Computed values

Formula & Symmetry & Case & Method & Remark & Result & observed \\
\hline
trigonal GaBP2 & P3m1 & - & DFT (PBEsol) & doubtful & low-frequency dielectric constant 11.2 & - \\
trigonal copper dialuminide (CuAl2) & P-3m1 & on the lattice of NiAl2 & DFT (PBEsol) & - & room-temperature resistivity 4.4 μΩ cm & unstrained CuAl2 (body-centered tetragonal, I4/mcm): resistivity = 8 μΩ cm \\
rhombohedral AgAl3 & R-3m & - & DFT (PBEsol) & - & volume 16.3 Å³ per atom & - \\
tetragonal yttrium thiophosphate (YPS4) & I-4 & - & PET-MAD-S 1.6 (machine-learned potential) & - & enthalpy of formation -1.10 eV atom⁻¹ & - \\
L10 AuCu & P4/mmm & - & DFT (r2SCAN) & - & density of states within about 0.2 eV of the Fermi energy 0.291 states/eV per atom; ⟨v_F⟩ 11.76 10⁵ m/s; direction-averaged Drude plasma frequency 8.757 eV; ω_p (basal plane) 8.828 eV; c-axis Drude plasma frequency 8.615 eV; mean ρ_0 × λ over crystal directions 7.902 10⁻¹⁶ Ω m² & - \\
tetragonal CsSnP & P4/nmm & - & DFT (PBEsol) & - & minimum optical phonon frequency ω_min at the Γ point (imaginary modes negative) 24.69 cm⁻¹ & - \\
hexagonal LiGaGe & P6_3mc & - & PBE+D3(BJ) & - & density of states within about 0.2 eV of the Fermi energy 0.076 states/eV per atom & - \\
RuSe2 & P42/mnm & - & DFT (r2SCAN) & - & enthalpy of formation -0.21 eV atom⁻¹ & RuSe2 (Pa-3): formation enthalpy = -38.6 kcal/mol (298 K) \\
tetragonal TaCoNiAl & P4mm & - & DFT (r2SCAN) & - & room-temperature resistivity 17.8 μΩ cm & - \\
Mg6BiAs3 & Cm & - & PET-OMAD-S (machine-learned potential) & - & volume 22.8 Å³ per atom & - \\
B2 PdIn & - & - & DFT (PBE) & - & bulk modulus 113 GPa & - \\
SnPbTe2 & P4/mmm & - & DFT (PBEsol) & - & density 7.520 g cm⁻³; mean nearest-neighbour distance 3.176 Å; average distance between Pb and its 6 nearest neighbours 3.177 Å; average distance between Sn and its 6 nearest neighbours 3.177 Å & - \\
B2 HfRu & Pm-3m & on the lattice of LuRu & DFT (PBEsol) & - & mean nearest-neighbour distance 2.849 Å; mean Hf-site bond distance (CN = 8) 2.849 Å & - \\
tetragonal AgAu & P4/mmm & - & DFT (PBEsol) & - & bulk modulus 147 GPa & - \\
rock-salt tantalum carbide & - & at 10 GPa & DFT (PBE) & without LO-TO splitting & highest Γ-point phonon frequency 577 cm⁻¹ & - \\
HfNbC2 & P-6m2 & - & DFT (r2SCAN) & - & minimum optical phonon frequency ω_min at the Γ point (imaginary modes negative) 92.05 cm⁻¹ & - \\